1. Hf3O (P6322), N substituting for O, 1 in 6: SevenNet-0 (machine-learned potential) substitution energy 1.31 eV
2. Sc5Si6 (P2/m), Mg substituting for Sc (site 2 of 3), 1 in 20: r2SCAN+D3(BJ) N(E) within ~0.4 eV of EF 0.404 states/eV per atom
3. Bi2O2Se (I4/mmm, tetragonal), In substituting for Bi, on 1 of 10 sublattice sites: vdW-DF3-opt1 substitution energy -0.01 eV
4. As2CaCo2 (P4/nmm, tetragonal), (100) surface, film thickness 8.1 Å: PBEsol WF 4.00 eV
5. C3Hf4O2Zr2 (C2, monoclinic): r2SCAN average distance from Zr to its 5 nearest neighbors 2.313 angstrom, average distance from Hf to its 5 nearest neighbors 2.285 angstrom
6. L12 Fe3Ge, Hf substituting for Fe, on 1 of 24 sublattice sites: r2SCAN+rVV10 N(E) within ~0.4 eV of EF 0.450 states/eV per atom, spin polarization ratio near the Fermi energy -9.07 %, net spin magnetization integrated over the cell 58.79 μ_B, maximum local spin moment 2.791 μ_B
7. Ba3SSeTe (P2/m, monoclinic): r2SCAN volume per atom 37.8 Å³ per atom
8. AsGa6In2N7 (P3m1, trigonal), neutral vacancy on the N sublattice (site 4 of 7), 48-atom supercell: PBEsol (remark: doubtful) net spin magnetization integrated over the cell 0.471 μ_B, maximum local spin moment 0.034 μ_B
9. Mn2NiO8 (P-3, trigonal), 2D form, layer count 2: HSE06 IP 8.88 eV
10. AsPdY (P63mc, hexagonal): r2SCAN N(E) within ~0.2 eV of EF 0.366 states/eV per atom
11. IrO8Ru3 (R-3, rhombohedral): PBEsol volume per atom 9.4 Å³ per atom
12. As3Ga3InSb (R3m, rhombohedral): PBEsol N(E) within ~0.4 eV of EF 0.104 states/eV per atom